Computed values

We ran r2SCAN molecular dynamics on the P knock-on in GaP in F-43m (single 15.7 eV recoil event in a 144-atom cell at 0 K, 4-fold Ga coordination, launched ~3° from [110] and 33° from the vector to a bonded neighbour, initial line of flight passing 0.2 Å from the P atom 3.9 Å ahead) and found that its potential energy over the perfect crystal's (at 3.43 fs) is 0.79 eV, its potential energy over the perfect crystal's (at 5.79 fs) is 2.33 eV, its potential energy over the perfect crystal's (at 8.31 fs) is 4.63 eV, its potential energy over the perfect crystal's (at 12.7 fs) is 7.06 eV, its potential energy over the perfect crystal's (at 17.69 fs) is 5.19 eV and its potential energy over the perfect crystal's (at 25.9 fs) is 5.72 eV.
We ran HSE06 on r2SCAN geometries on the Ga knock-on in GaSb in F-43m (PKA bonded to 4 Sb, 144-atom supercell, T = 0 K, recoil about 3° off [-1-1-1] and 68° from the direction to a bonded neighbor, impact parameter 2.3 Å with the Sb atom 4.5 Å ahead, single trajectory at a PKA energy of 6.31 eV) (remark: not checked against measurements) and found that its potential energy over the perfect crystal's (at the trajectory's highest frame) is 5.91 eV.